{"compound": "Au2Br3ClZn", "space_group": "Ima2", "method": "r2SCAN, static, by perturbation theory", "static powder SHG coefficient [pm/V]": 2.50, "static SHG coefficient d for parallel polarizations in the optimal direction [pm/V]": 4.21}
{"compound": "ClHLa", "space_group": "P4/nmm", "method": "r²SCAN", "ρ_calc [g/cm3]": 5.00, "decomposition energy (negative if stable) [meV atom⁻¹]": 120, "cohesive energy [eV/atom]": 4.06, "density of states at the Fermi level [per eV per atom]": 0.42}
{"compound": "GaInS2", "space_group": "I4/mcm", "method": "optB86b-vdW", "ρ_calc [g/cm3]": 4.49, "decomposition energy (negative if stable) [meV atom⁻¹]": 40}
{"compound": "Eu2SnCl6", "space_group": "P-62m", "method": "the free ion's multiplets", "effective magnetic moment of the free f ion at 300 K [Bohr magnetons]": 7.9}